DFT results

crystal & space group & method & result \\
\hline
CaIrSn & P4/nmm & r²SCAN & imaginary part of the dielectric constant due to interband transitions at 3 eV 12; imaginary part of the dielectric constant due to interband transitions at 5 eV 6.9 \\
K$_5$SiO$_4$(OH) & C2/m & r²SCAN & Bader partial charge averaged over K sites 0.83 e; Bader partial charge averaged over H sites 0.49 e; Bader partial charge averaged over Si sites 3.27 e; Bader partial charge averaged over O sites -1.58 e \\
FrBiTe2 & R-3m & r2SCAN+rVV10 & energy separation between the two highest valence bands 0.08 eV \\
TiMnRuGe & I$\bar{4}$m2 & r²SCAN & Ti 3d orbital occupancy per atom 2.9; occupied Ti 3d band center relative to the Fermi level -2.45 eV; Mn 3d orbital occupancy per atom 5.7; occupied Mn 3d band center relative to the Fermi level -3.02 eV; Ru 4d orbital occupancy per atom 7.5; occupied Ru 4d band center relative to the Fermi level -2.94 eV \\
La$_6$Ge$_2$SbTe$_3$ & C2/m & r2SCAN+rVV10 & orbital-resolved DOS at E$_F$ for La 5d (eV⁻¹ per La atom) 0.35; orbital-resolved DOS at E$_F$ for La 4f (eV⁻¹ per La atom) 0.041; orbital-resolved DOS at E$_F$ for Ge 4s (eV⁻¹ per Ge atom) 0.001; orbital-resolved DOS at E$_F$ for Ge 4p (eV⁻¹ per Ge atom) 0.085; orbital-resolved DOS at E$_F$ for Sb 5s (eV⁻¹ per Sb atom) 0.001; orbital-resolved DOS at E$_F$ for Sb 5p (eV⁻¹ per Sb atom) 0.057 \\
CsRb$_2$CrCl$_8$ & P2/m & r2SCAN+U+rVV10 & calculated bandgap energy 0.00 eV \\
V$_4$AuC$_2$As & P$\bar{6}$m2 & r²SCAN & magnetic moment 0.08 μB/atom \\
Ti$_5$Pd$_5$Cu$_2$ & C2/m & r²SCAN & formation energy from the elements -0.45 eV atom⁻¹ \\